DFT results

gas-phase reaction Ti(MeCp)F3 → Ti(MeCp)F2 + F by ωB97M(2)//PBE0-D3(BJ) => ΔH_diss(298 K) of the bond 522.4 kJ/mol
gas-phase reaction Os(CO)3 → Os(CO)2 + CO by r2SCAN-D4//PBE0-D3(BJ) (remark: this method missed its lab check; spin-orbit coupling is treated only roughly; a ground state's spin is unsure) => ΔH_diss(298 K) of the bond 254.9 kJ/mol
gas-phase reaction V(NtBu)(OH)3 → V(NtBu)(OH)2 + OH by ωB97M-V//PBE0-D3(BJ) (remark: not checked against measurements; unsure, as CCSD(T) disagrees) => ΔH_diss(298 K) of the bond 375.4 kJ/mol, Gibbs free energy of reaction at 298 K and 1 bar 320 kJ/mol, Gibbs free energy of reaction at 500 K and 1 bar 283 kJ/mol, Gibbs free energy of reaction at 700 K and 1 bar 246 kJ/mol
gas-phase reaction AsCl2(SH) → AsCl2 + SH by CCSD(T)//PBE0-D3(BJ) (remark: not checked against measurements) => ΔH_diss(298 K) of the bond 238.4 kJ/mol
gas-phase reaction RhF → Rh + F by ωB97M-V//PBE0-D3(BJ) (remark: not checked against measurements; spin-orbit coupling is treated only roughly; spin-contaminated; a ground state's spin is unsure; the program warned about an electronic state) => ΔH_diss(298 K) of the bond 410.7 kJ/mol, Gibbs free energy of reaction at 298 K and 1 bar 381 kJ/mol, Gibbs free energy of reaction at 500 K and 1 bar 360 kJ/mol, Gibbs free energy of reaction at 700 K and 1 bar 340 kJ/mol
gas-phase reaction Cu(hfac)(vtms) → Cu(hfac) + SiMe3(vinyl), hfac: hexafluoroacetylacetonato, vtms: vinyltrimethylsilane by ωB97M(2)//PBE0-D3(BJ) (remark: this method missed its lab check) => ΔH_diss(298 K) of the bond 195.9 kJ/mol
the gas-phase reaction BMe2(SiH3) → BMe(SiH3) + Me by PBE0-D3(BJ) (remark: not checked against measurements) => ΔH_diss(298 K) of the bond 408.3 kJ/mol, reaction entropy ΔS_r (298 K, 1 bar) 152 J/(mol K)
gas-phase reaction InMe3(SMe2) → InMe3 + Me2S by r2SCAN-D4//PBE0-D3(BJ) (remark: this method missed its lab check) => ΔH_diss(298 K) of the bond 56.7 kJ/mol
gas-phase reaction Ga(OH)3 → Ga(OH)2 + OH by r2SCAN-D4//PBE0-D3(BJ) (remark: not checked against measurements) => ΔH_diss(298 K) of the bond 405.2 kJ/mol
gas-phase reaction Bi(iPr)3 → Bi(iPr)2 + iPr by CCSD(T)//PBE0-D3(BJ) (remark: not checked against measurements) => ΔH_diss(298 K) of the bond 193.1 kJ/mol
gas-phase reaction BCl3(AsH3) → BCl3 + AsH3 by ωB97M(2)//PBE0-D3(BJ) (remark: this method missed its lab check) => ΔH_diss(298 K) of the bond -4.6 kJ/mol
gas-phase reaction SiCl3(NHtBu) → SiCl3 + NHtBu by r2SCAN-D4//PBE0-D3(BJ) (remark: not checked against measurements) => ΔH_diss(298 K) of the bond 400.9 kJ/mol
gas-phase reaction Zr(CH2Ph)Cl3 → ZrCl3 + CH2Ph by CCSD(T)//PBE0-D3(BJ) (remark: not checked against measurements) => ΔH_diss(298 K) of the bond 266.7 kJ/mol
the gas-phase reaction Sc(NH2)3 → Sc(NH2)2 + NH2 by r2SCAN-D4//PBE0-D3(BJ) (remark: not checked against measurements) => ΔH_diss(298 K) of the bond 411.6 kJ/mol
gas-phase reaction V(vinyl)4 → V(vinyl)3 + vinyl by ωB97M-V//PBE0-D3(BJ) (remark: not checked against measurements) => ΔH_diss(298 K) of the bond 201.5 kJ/mol, Gibbs free energy of reaction at 298 K and 1 bar 151 kJ/mol, Gibbs free energy of reaction at 500 K and 1 bar 115 kJ/mol, Gibbs free energy of reaction at 700 K and 1 bar 79 kJ/mol
gas-phase reaction MoF4Cl → MoF4 + Cl by CCSD(T)//PBE0-D3(BJ) => ΔH_diss(298 K) of the bond 253.4 kJ/mol